[GGA-PBEsol] SrLi2Se2 (space group #141): formation energy from the elements = -1.41 eV/atom
[GFN1-xTB (tight binding)] GeSiC2 (space group #160), P = 3 GPa: cell volume per atom = 12.3 A^3/atom
[r2SCAN meta-GGA] VMnFeMg (space group #215) (remark: doubtful): DOS within ~0.4 eV of EF = 0.622 states/eV per atom, spin polarization near the Fermi level = -17.97 %, maximum spin magnetic moment on a single atom = 3.605 μB, configurational energy (F-43m ordering taken as zero) = -30.38 meV per atom
[GGA-PBEsol] Zr2TiAg3 (space group #123), using the Zr2TiZn3 cell parameters: net magnetic moment μ = 0.11 μ_B/atom